Calculated properties

Formula, Space group, System, experiment, Method, Result
Pt5SnP, P4/mmm, -, -, r2SCAN, average volume per atom 15.9 Å^3/atom
Ba3Ga3NbSi2O14, P321, -, -, r2SCAN, E_form -2.88 eV atom⁻¹
TiVGaC, P-3m1, -, -, r2SCAN, magnetic moment per atom 0.00 μB per atom
ordered Ba0.75Sr0.25O, Pm-3m, -, -, r2SCAN, calculated band gap 2.51 eV
Ti2TaGe2, P4/mbm, (211) surface, -, r2SCAN, surface formation energy 1.94 J m⁻²
Fe2VSi, Fm-3m, -, -, r2SCAN, E_form -0.36 eV atom⁻¹
Ba3NiO4, R-3, -, -, r2SCAN+U, average volume per atom 18.5 Å^3/atom
Ca3V2Si4O14, C2/c, -, -, r2SCAN+U, energy lowering from the most stable collinear to a spiral spin structure 0.0 meV per magnetic atom; angular deviation δθ from collinearity for the nearest twisted spin pair in the magnetic spiral 0.00 deg; twist rate of the spin spiral 0 ° per nm
Nb3S4, P63/m, -, -, r2SCAN, shear elastic modulus 53 GPa; modulus of elasticity 134 GPa
CePtBi, F-43m, -, -, r2SCAN, energy of the PbFCl-type phase relative to this phase 253 meV per atom
scheelite-type zirconium silicate, -, -, "ZrSiO4 (zircon, I41/amd): formation enthalpy = -2033.4 kJ/mol (298 K)", SCAN, E_form -3.39 eV atom⁻¹
columbite-type NiV2O6, Pbcn, -, -, HSE06, calculated Eg (direct) 3.41 eV; crystal density 4.82 g/cc; energy relative to the most stable decomposition products 69 meV per atom